{"formula": "LiRa₂AtO₆", "sg": "Fm-3m, cubic", "xc": "r2SCAN meta-GGA", "energy of formation [eV per atom]": -1.79}
{"formula": "Tl₄ScCl₇", "sg": "C2/m, monoclinic", "xc": "r²SCAN+rVV10", "energy of formation [eV per atom]": -1.63}
{"formula": "CaY₂ScAs₄", "sg": "P2/m, monoclinic", "xc": "r2SCAN meta-GGA", "energy of formation [eV per atom]": -1.54}
{"formula": "strontium orthotellurate", "sg": "P2₁/c, monoclinic", "xc": "r2SCAN meta-GGA", "energy of formation [eV per atom]": -2.55}
{"formula": "ScTiRh₆", "sg": "P4/mmm, tetragonal", "xc": "r2SCAN meta-GGA", "energy of formation [eV per atom]": -0.66}
{"formula": "CsHgCdF6", "sg": "C2/m", "xc": "r2SCAN meta-GGA", "energy of formation [eV per atom]": -2.08}
{"formula": "potassium neodymium tetraphosphate", "sg": "P2₁, monoclinic", "xc": "r2SCAN meta-GGA", "energy of formation [eV per atom]": -2.65}
{"formula": "Tl₂CePuS₄", "sg": "P2/m, monoclinic", "xc": "r²SCAN+rVV10", "energy of formation [eV per atom]": -1.60}
{"formula": "NaCmF4", "sg": "P3", "xc": "r2SCAN meta-GGA", "energy of formation [eV per atom]": -3.86}
{"formula": "Sc₄Ga₂S", "sg": "C2/m, monoclinic", "xc": "r2SCAN meta-GGA", "energy of formation [eV per atom]": -1.01}
{"formula": "ScHf5N5", "sg": "C2/m", "xc": "r2SCAN meta-GGA", "energy of formation [eV per atom]": -1.82}
{"formula": "Rb₂Mg₅Sb₄", "sg": "Cmcm, orthorhombic", "xc": "r²SCAN+rVV10", "energy of formation [eV per atom]": -0.66}
{"formula": "Sr₂EuI₆", "sg": "C2/m, monoclinic", "xc": "r²SCAN+rVV10", "energy of formation [eV per atom]": -1.90}
{"formula": "Ni₃Cu", "sg": "I4/mmm, tetragonal", "xc": "r2SCAN meta-GGA", "energy of formation [eV per atom]": 0.04}
{"formula": "magnesium cyanamide", "sg": "I-42d, tetragonal", "experimental value": "MgCN2 (R-3m): formation enthalpy -60.3 kcal/mol (298 K)", "xc": "r2SCAN meta-GGA", "energy of formation [eV per atom]": -0.66}
{"formula": "CmSI", "sg": "R-3m, rhombohedral", "xc": "r²SCAN+rVV10", "energy of formation [eV per atom]": -1.96}